Calculations on the reaction Si-O + HF → Si-F + H-O of one molecule with one Si-O bond in glassy MgSiO3 (at one 1.59 Å bond picked for a low transition state, with the attacked Si bonded to 4 O, and the leaving O to 1 Si and 2 Mg at angles of 90° and 135° to the bond) with PBE0-D3(BJ) on r²SCAN+rVV10 geometries (remark: the same calculation in r2SCAN+rVV10 missed its lab check on reaction energies; a learned potential made the glass; other bonds change too; the search is unsure in glasses with a metal; the attacked bond doesn't fully break; counted from a lower form of the glass) yield a reaction energy (from the free gas and the empty glass, negative if favourable) of -0.32 eV.
With RPBE//r²SCAN+rVV10, we obtain for the etch step Cl2(g) → 2 Cl (each on 1 Ti) (Cl2 breaking its Cl-Cl bond) on bare C54-TiSi2(001) (1.57 nm² cell) (remark: not checked against measurements; the surface is metastable, as it has a lower form) a reaction energy (from the separated reactants to the product) of -4.98 eV.